First-principles data

According to r²SCAN, harmonic, LaPdSb (space group F-43m) (element: Pd) has a square root of the one-axis MSD of palladium atoms at 298 K calculated with the r²SCAN functional of 0.118 Å.